Simulation summary

According to r2SCAN, static, by perturbation theory, K₂Pb₂O₃ (I2₁3) has a powder average of the second-order non-linear coefficient d at zero frequency of 0.66 pm/V and a maximum co-polarised NLO coefficient d in the static limit of 0.90 pm/V.
According to r2SCAN, static, by perturbation theory, Li₂HgSiTe₄ (I4̄) has a powder average of the second-order non-linear coefficient d at zero frequency of 55.16 pm/V and a maximum co-polarised NLO coefficient d in the static limit of 75.36 pm/V.
According to r2SCAN, static, by perturbation theory, CsAlH₄ (F4̄3m) has a powder average of the second-order non-linear coefficient d at zero frequency of 0.19 pm/V and a maximum co-polarised NLO coefficient d in the static limit of 0.26 pm/V.
At the r2SCAN, static, by perturbation theory level, Lu(IO₃)(OH)₂ (P1) shows a powder average of the second-order non-linear coefficient d at zero frequency of 3.72 pm/V and a maximum co-polarised NLO coefficient d in the static limit of 6.27 pm/V.
According to r2SCAN, static, by perturbation theory, KB4N4Cl (P3m1) has a powder average of the second-order non-linear coefficient d at zero frequency of 4.82 pm/V and a maximum co-polarised NLO coefficient d in the static limit of 6.97 pm/V.
At the r2SCAN, static, by perturbation theory level, PON (C2) shows a powder average of the second-order non-linear coefficient d at zero frequency of 2.01 pm/V and a maximum co-polarised NLO coefficient d in the static limit of 2.77 pm/V.
According to r2SCAN, static, by perturbation theory, Bi₄ZrTi₂O₁₂ (Aea2) has a powder average of the second-order non-linear coefficient d at zero frequency of 6.42 pm/V and a maximum co-polarised NLO coefficient d in the static limit of 14.37 pm/V.
According to r2SCAN, static, by perturbation theory, GeB₂O₃(OH)₂ (Cm) has a powder average of the second-order non-linear coefficient d at zero frequency of 1.34 pm/V and a maximum co-polarised NLO coefficient d in the static limit of 2.53 pm/V.
According to r2SCAN, static, by perturbation theory, Y2(CO3)2(SO4) (C2) has a powder average of the second-order non-linear coefficient d at zero frequency of 2.74 pm/V and a maximum co-polarised NLO coefficient d in the static limit of 4.16 pm/V.
According to r2SCAN, static, by perturbation theory, TeSO5 (Cc) has a powder average of the second-order non-linear coefficient d at zero frequency of 2.69 pm/V and a maximum co-polarised NLO coefficient d in the static limit of 4.03 pm/V.
At the r2SCAN, static, by perturbation theory level, Zn₃Al₂Sb₂Te₃ (P1) shows a powder average of the second-order non-linear coefficient d at zero frequency of 62.97 pm/V and a maximum co-polarised NLO coefficient d in the static limit of 89.60 pm/V.
According to r2SCAN, static, by perturbation theory, RbMoO₃F (Cm) has a powder average of the second-order non-linear coefficient d at zero frequency of 12.90 pm/V and a maximum co-polarised NLO coefficient d in the static limit of 20.93 pm/V.